Simulation summary

Q: What does HSE06 give for a (110) surface slab of Fe2 Pd1 Ti3 (slab thickness of about 8 Å, indexed in the ordered cell, Fe atoms nearest the surface replaced with Ru)?
A: The theoretical band gap Eg is 0.00 eV.

Q: What does r2SCAN give for Fe substituting for Pd (site 1 of 2) in D022 TaPd3 [I4/mmm] (1 in 27)?
A: The density of states N(E) averaged over approximately EF ± 0.4 eV is 0.382 states/eV per atom, the near-EF spin polarization is -8.87 %, the M_tot per cell is 2.248 Bohr magnetons and the highest spin magnetic moment among all atomic sites is 2.566 Bohr magnetons.

Q: What does HSE06 give for C3 Cr1 Nb1 V1 W1 [No. 6]?
A: The E_f is -0.10 eV atom⁻¹.

Q: What does PBEsol give for S2 Sb5 Se5 [No. 12] (remark: without LO-TO splitting)?
A: The maximum zone-center phonon frequency (no LO-TO splitting) is 247 1/cm.

Task: estimate the PBEsol result for Ta5W4Pt [P4/mmm].
Answer: E_f -0.18 eV atom⁻¹

Task: estimate the HSE06 result for a (100)-oriented surface of Br1 Cl2 Rb1 Sr1 [No. 127] (t_film = 3.8 Å).
Answer: ionization potential (IP) 7.05 eV

Task: estimate the BEEF-vdW result for a (100)-oriented surface of C1 Ti2 [No. 62] (t_film = 5.0 Å).
Answer: work function 3.09 eV

Q: What does PBEsol give for a (100)-oriented surface of B3 W2 [No. 44] (t_film = 4.5 Å)?
A: The surface energy σ is 3.88 J m⁻².

Q: What does PBEsol give for a (001)-oriented surface of Na4 Se4 Sn1 [No. 114] (t_film = 3.6 Å)?
A: The electron affinity is 3.65 eV.

Task: estimate the HISS result for Ge2 In1 K1 O6 [No. 15].
Answer: theoretical lowest direct bandgap 5.546 eV

Task: estimate the HSE06 result for a (100)-oriented surface of Ba2 Cu1 Ge2 O7 [No. 113] (t_film = 12.7 Å).
Answer: theoretical band gap Eg 2.34 eV

Task: estimate the PBEsol result for Ag1 Cu3 Fr3 Rb1 [No. 69].
Answer: polycrystalline transverse sound velocity 1.051 km s⁻¹ and Debye temperature from elastic constants 104.2 K

Q: What does WC give for a (101)-oriented surface of Al2 Cu4 Y1 [No. 139] (t_film = 11.9 Å) (remark: doubtful: it includes the strain energy of another functional's geometry)?
A: The surface energy σ is 1.60 J m⁻².

Task: estimate the PBEsol result for a Cd-for-Sb substitution in P1 Sb1 Sn1 Sr2 [No. 2] (substituted fraction x = 1/6) (remark: doubtful).
Answer: M_tot per cell 0.330 Bohr magnetons

Task: estimate the PBEsol result for a Ni-for-Ag substitution (next to 6 Ag, 4 Au and 2 Pt) in Ag2 Au1 Pt1 [No. 25] (substituted fraction x = 1/16).
Answer: density of states N(E) averaged over approximately EF ± 0.4 eV 0.504 states/eV per atom

Q: What does r2SCAN+rVV10 give for a free-standing 2D crystal of Ca1 F12 Sb2 [No. 2] (N = 2 layers)?
A: The energy of cleavage is 0.27 J m⁻².